Na₂Si₂O₅ (P2₁/c); r2SCAN meta-GGA; mean Bader charge (Na): 0.88 e; mean Bader charge (Si): 3.33 e; mean Bader charge (O): -1.68 e
Sc₄IrPd₃ (P4/mmm); r2SCAN meta-GGA; unscreened plasma energy of free electrons: 5.54 eV; least unscreened plasma energy over polarisations: 5.36 eV; lowest plasmon: 11.04 eV; plasmonic quality −ε1/ε2 at 633 nm: 0.54; sunlight absorbed by an opaque piece: 39 %; daylight through a 10 nm film: 50 %
Sr2LaCu3O6 (P4/mmm); r2SCAN meta-GGA; electron mass (in the ab plane): 0.65 m_e; electron mass (along c): 10 m_e
Sc5AuGa4 (P4/mmm); r2SCAN meta-GGA; volume: 18.8 Å³/atom